{"formula": "Ca2MgWN4", "sg": "Pmn21", "xc": "HSE", "theoretical E_gap [eV]": 3.69}
{"formula": "C14H18F2N6O6", "sg": "P-1", "xc": "HSE", "theoretical E_gap [eV]": 4.58}
{"formula": "(H3O)2HfF6", "sg": "C2/c", "xc": "HSE", "theoretical E_gap [eV]": 9.62}
{"formula": "ordered Sr0.25Ca0.75Ni2", "sg": "R3m", "xc": "r²SCAN", "theoretical E_gap [eV]": 0.00}
{"formula": "Mn2Ni9In", "sg": "P4/mmm", "xc": "r²SCAN", "theoretical E_gap [eV]": 0.00}
{"formula": "K2Mg(SeO3)2", "sg": "R-3m", "xc": "r²SCAN", "theoretical E_gap [eV]": 5.12}
{"formula": "Cs2TlGdF6", "sg": "Fm-3m", "xc": "HSE", "theoretical E_gap [eV]": 5.87}
{"formula": "CsRbNiH6", "sg": "P3m1", "xc": "HSE", "theoretical E_gap [eV]": 4.21}
{"formula": "C12H11Cl3N3Ru", "sg": "P-1", "xc": "r2SCAN+rVV10", "theoretical E_gap [eV]": 0.72}
{"formula": "FrAu3S2", "sg": "P-3m1", "xc": "HSE", "theoretical E_gap [eV]": 2.70}
{"formula": "CaIn2P2", "sg": "P63/mmc", "xc": "HSE", "theoretical E_gap [eV]": 1.12}
{"formula": "LaAcNpN4", "sg": "I4mm", "xc": "HSE", "theoretical E_gap [eV]": 2.03}
{"formula": "K4InNp3S8", "sg": "R-3m", "xc": "HSE", "theoretical E_gap [eV]": 0.26}
{"formula": "Hf3Au2Al", "sg": "Fd-3m", "xc": "r²SCAN", "theoretical E_gap [eV]": 0.00}
{"formula": "MnCoRuAl", "sg": "F-43m", "xc": "r²SCAN", "theoretical E_gap [eV]": 0.00}
{"formula": "RbNaLiAs", "sg": "R3m", "xc": "HSE", "theoretical E_gap [eV]": 0.48}